{"formula": "H abstraction step Ir(N,N′-dimethylacetamidinate)(CO)2* → Ir(CH3NC(CH3)NCH2)(CO)2* + H* on iridium(111) at an B precoverage of 23.0 nm⁻²", "case": "1.61 nm² cell, Me-amd: N,N'-dimethylacetamidinate", "xc": "RPBE//rev-vdW-DF2", "remark": "the surface itself rearranges; the layer rearranges into a lower form than its reference; the search may have missed a lower arrangement of the layer; it binds differently on the clean surface", "ΔETS relative to the clean surface (gas-phase reference for both) [eV]": 0.47}